First-principles data

r2SCAN predicts that monoclinic Bi2O2(SO4) (space group C2/c) has an elongation of the Wulff polyhedron of 1.223, a flatness of the crystal's equilibrium form of 1.03, a relative area of the most exposed facet family in the Wulff construction of 29 %, a weighted surface energy of the Wulff shape of 0.44 J/m², a formation energy E_f of 5 nm NPs of -1.433 eV atom⁻¹ and a sphericity of the equilibrium crystal shape of 0.93. r2SCAN+rVV10 gives the (10-14) facet of rhombohedral calcium magnesium dioxide (CaMgO2) (space group R-3m) a valence band maximum below the vacuum level of 4.6 eV. the Bethe-Salpeter equation (on r2SCAN's bands) predicts that tetragonal SrHfO3 (space group I4/mcm) has a Bethe-Salpeter binding energy Eb of the first singlet exciton of 0.629 eV, an energy offset ΔE of the lowest optically bright exciton from the lowest singlet state of 174 meV, an E(first non-dark singlet) − E(S1) of 174 meV, a total oscillator strength of the lowest bright exciton of 1.11 per nm³, an oscillator strength of the first bright exciton along its strongest polarization direction of 3.3 per nm³ and a ΔEST of 56.1 meV. r2SCAN+rVV10 predicts that the (0001) facet of rhombohedral KInCr2O8 (space group R-3) has a CBM depth below vacuum (semi-local functional) of 4.19 eV and a VBM depth below vacuum (semi-local functional) of 7.14 eV. r2SCAN+rVV10 predicts that the (010) facet of mullite-type Bi2Ga4O9 (remark: about 0.8 eV less on a face of like energy; the crystal distorts in a learned potential) has a VBM depth below vacuum (semi-local functional) of 6.21 eV and a CBM depth below vacuum (semi-local functional) of 2.87 eV. HSE06 gives tetragonal BeCdGe2P4 (space group I-42m) a heat of formation of -0.2 eV atom⁻¹. RPBE gives the (11-20) facet of rhombohedral YAgS2 (space group R3m) (remark: relaxed again to a volume 10% larger than its try's) a H adsorption energy (RPBE) of 1.26 eV. r2SCAN predicts that the (201) facet of monoclinic La5AgTe4 (space group C2/m) has an E_surf of 0.6 J/m². r2SCAN+rVV10 gives Ag2AsSe3 (space group Imm2) a heat of formation of -0.1 eV atom⁻¹. band alignment in G0W0 (on r2SCAN's bands) predicts that the (110) facet of orthorhombic barium indium oxide (Ba2In2O5) (space group Ima2) (remark: about 1.6 eV more on a face of like energy) has a G0W0 ionization potential of 4.90 eV and an E_vac − E_CBM (G0W0, most stable face) of 2.31 eV. r2SCAN+rVV10 gives the (121) facet of orthorhombic Gd3Pd4Si4 (space group Immm) an E_surf of 1.5 J/m². an estimate of Ce³⁺'s light (r2SCAN+U ΔSCF and a learned potential's force constants) predicts that monoclinic Sr2Hf3O8 (space group C2/m) has an estimated Stokes shift of the Ce³⁺ emission of 0.50 eV and an estimated spectral width of each of the two luminescence bands of trivalent cerium at 300 K of 294 meV. r2SCAN predicts that the (310) facet of tetragonal Sc2Zn2In (space group P4/mbm) has a workfunction of 4.0 eV. r2SCAN predicts that the (010) facet of monoclinic RhAlSi (space group P21/m) has an E_surf of 1.3 J/m². r2SCAN gives L12 ScAl3 (space group Pm-3m) a mean atomic volume of 17 A^3/atom. r2SCAN predicts that Ta2CrRu (space group Fm-3m) has a computed Eg of 0.0 eV.